Computed values

Crystal & Space group & Theory & Formation energy [eV/atom] \\
\hline
TaMo2WAs6 & Cm & PET-MAD-S 1.6 (machine-learned potential) & -0.29 \\